Computed values

[r²SCAN] TaBi2NaO6 [R3], +3% biaxial strain in the (10-10) plane: energy relative to the unstrained cell = 5.335 meV/atom, mean in-plane stress, positive in tension = 1.885 GPa